Computed values

(100) Hf3NbN4 surface (space group #12), 10.4-Å-thick slab | r2SCAN meta-GGA (remark: doubtful: it includes the strain energy of another functional's geometry) | surface energy σ 2.8 J/m²
Y2Sc2InN5 (space group #12) | HSE06+D3(BJ)-ATM | theoretical largest energy gap near the Fermi level 1.760 eV | theoretical E_gap (HOMO-LUMO) 1.760 eV
AlPS4 (aluminum thiophosphate) (space group #82), (100) surface plane, 11.1-Å-thick slab | MACE-MPA-0 (machine-learned potential) | surface energy σ 0.3 J/m²
ZrSn2S6 (space group #12), 2D sheet, 1-layer-thick film | r2SCAN+D3(BJ) | EA 5.6 eV